Calculated properties

Crystal; Symmetry; Case; Theory; Remark; Formation energy per atom [eV per atom]; experiment
Ti2Mg4SiGeN8; Pm; -; DFT-LDA; doubtful: it includes the strain energy of another functional's geometry; -1.30; -
RhNaSe2; R3m; -; WC; doubtful: it includes the strain energy of another functional's geometry; -0.70; -
Sr2Ag3ZnAl4; P-4m2; -; HSE; -; -0.23; -
Co3Pd5Ni2; P3m1; -; HSE; doubtful: it includes the strain energy of another functional's geometry; -0.10; -
Ga4In2Te5Se; Cm; -; rev-vdW-DF2; -; -0.34; -
Zr2HfS6; P-31m; nanosheet, 1 layer thick; PET-MAD-S 1.6+D3(BJ) (machine-learned potential); -; -1.81; -
Cs2MgSnTe4; I-42m; -; LAK; doubtful: it includes the strain energy of another functional's geometry; -0.89; -
Sc4RbCs3S8; R3m; -; r²SCAN; -; -1.99; -
VO; R-3m; -; HSE; doubtful: it includes the strain energy of another functional's geometry; -1.71; VO (face-centred cubic, Fm-3m): formation enthalpy -431.8 kJ/mol (298 K)
Pt3LaSb; I4mm; -; HSE; doubtful: it includes the strain energy of another functional's geometry; -0.96; -
HgAg2GeTe2S2; C2; -; r²SCAN; -; -0.19; -
Ge2Si; P2_1; -; r²SCAN; -; 0.20; -
Sr2OsRhO6; R-3; -; HSE; doubtful: it includes the strain energy of another functional's geometry; -1.84; -
MgBaS2O8; R-3; -; r2SCAN+D3(BJ); -; -2.34; -
ZrRhZnIn; F-43m; -; SG4; doubtful: it includes the strain energy of another functional's geometry; -0.50; -
AuYSi; P6_3mc; -; HSE; doubtful: it includes the strain energy of another functional's geometry; -0.91; -
Mo2Nb4SiGe3; Amm2; -; SCAN; doubtful: it includes the strain energy of another functional's geometry; -0.42; -
InPt3; I4/mmm; -; r2SCAN+SOC; -; -0.32; -
CrNi2; I4/mmm; -; r²SCAN; -; 0.14; -
Bi3Y4La4Sb; I4mm; -; r2SCAN+D3(BJ)+SOC; -; -0.91; -
Pt2SnO6; C2/m; nanosheet, 1 layer thick; GGA-PBEsol; doubtful: it includes the strain energy of another functional's geometry; -0.81; -
Hf2Si; I4/mcm; -; r²SCAN; -; -0.79; formation enthalpy -190 kJ/mol (298 K)
MgSrBa2; P4/mmm; -; SevenNet-0 (machine-learned potential); -; -0.07; -
AlSc2N3; P2_1/m; -; MS0; doubtful: it includes the strain energy of another functional's geometry; -1.74; -
La2Se3; R-3c; -; GGA-PBEsol; -; -1.91; La2Se3 (cubic, I-43d): formation enthalpy -933 kJ/mol, or -1.934 eV/atom (298 K)
AgPdZrMg; F-43m; -; r2SCAN+SOC; -; -0.40; -
GaLaSrO4; I4mm; -; HSE; -; -2.81; -
PdNi2Sn4; C2/m; -; r²SCAN; -; -0.26; -
Pt3PdGe2; Pmc2_1; -; r2SCAN+rVV10; -; -0.43; -
AgCuSc2Sr2Te6; Amm2; -; PET-OMAD-S (machine-learned potential); -; -1.11; -
V3CrSe8; R-3m; sheet, 1 layer; rVV10; -; -0.48; -
Ti2RuSi2; P4/mbm; -; r²SCAN; -; -0.83; -